Calculated properties

Within LAK ΔSCF on r2SCAN geometries, a Ga atom (neighbours O at 1.86, 1.89 and 1.92 Å; H at 1.54 Å; nearest metal Ga at 2.75 Å; 1.54 Å from the defect) at an O vacancy holding one H (charge -1; as H on metal; the missing O was bonded to 3 In and 1 Ga; nearest metals Ga at 1.9 Å, In at 2.6 Å, In at 2.7 Å, In at 3.1 Å and Ga at 3.2 Å) in low-density amorphous InGaZnO4 (5.53 g/cm³) (remark: not checked against measurements; a learned potential made the glass; metals trap two of the electrons, and in HSE06 such forms are almost never as stable as charge +1; includes a lasting rearrangement of the glass; without the cell's charged background, about 0.2 eV higher per unit of positive charge) is found to have a ΔBE(Ga 2p) relative to the Ga mean in the defect-free film of 0.34 eV.